Calculated properties

With r²SCAN+rVV10, we obtain for rock-salt NaCl (Fm-3m, no. 225) a magnetization M of 0.00 μB per atom.
Calculations on Hf3Te2 (I4/mmm) with optB86b-vdW yield a magnetization M of 0.00 μB per atom.
With r²SCAN, we obtain for BiSc4Te3 (R-3m) a magnetization M of 0.00 μB per atom.
Calculations on rhombohedral Au6LiMg8 (R-3, no. 148) with r²SCAN yield a magnetization M of 0.00 μB per atom.
With r²SCAN, we obtain for rhombohedral As2BaGa2O7 (R32, no. 155) a magnetization M of 0.00 μB per atom.
With HSE06+D3, we obtain for 4H-lead(II) iodide a magnetization M of 0.00 μB per atom.
With r²SCAN+rVV10, we obtain for rhombohedral BiSeY2 (R-3m, no. 166) a magnetization M of 0.00 μB per atom.
Calculations on rhombohedral BBr2Zr2 (R-3m, no. 166) with r²SCAN+rVV10 yield a magnetization M of 0.00 μB per atom.